* tetragonal TaNbSi₂P₂ in P4mm: DFT-r2SCAN lattice constant a 3.426 Å, lattice constant c 7.734 Å, density 7.170 g/cm³, mean distance to the nearest neighbour 2.552 Å, mean distance from Ta to its 9 nearest neighbours 2.641 Å
* In₄Se₃S, Ga_In (site 1 of 4) in a sheet, 25% Ga doping: DFT-PBEsol electron affinity 4.35 eV